* SrMg5Te2Se4 (space group C2): M11 calculated band gap 7.06 eV
* TaNiP (100) (space group Pnma), 9.1 Å thick: HSE06 calculated band gap 0.00 eV